According to r²SCAN, lanthanum tantalate [P2/c] has an incompressibility of 146 GPa.